Calculated properties

Formula  Space group  Functional  Mean distance from the Cu site to its 5 nearest neighbours [Å]
Mg2CuGeO4  Cm  rev-vdW-DF2  2.180